Crystal  Space group  Case  Method  Remark  E − E(P3m1 ordering) [meV/atom]
MoRuIrO6  P-3m1  P-3m1 ordered phase, 0% dissimilar pairs  MACE-MPA-0 (machine-learned potential)  -  -12.54
Zr3NbGa2C2  P-6m2  -  OFR2  doubtful: it includes the strain energy of another functional's geometry  0.254
Hf3TiBi2As2  P-3m1  P-3m1 order with 0% unlike pairs  WC  doubtful: it includes the strain energy of another functional's geometry  4.278
Ti3VC2P2  P-3m1  -  rev-vdW-DF2  doubtful: it includes the strain energy of another functional's geometry  -0.286
Mg2HgCdSe4  P3  -  hybrid DFT (HSE06)  -  0.410
Hf3TiC2S2  P-6m2  -  AM05  doubtful: it includes the strain energy of another functional's geometry  1.965
BaSrZn6In  P-3m1  P-3m1 ordered phase, 0% dissimilar pairs  PET-OMat-S (machine-learned potential)  -  -3.415
HfZr3Pb2As2  P-3m1  P-3m1 ordered phase, 0% dissimilar pairs  r²SCAN+rVV10+SOC  doubtful: it includes the strain energy of another functional's geometry  0.872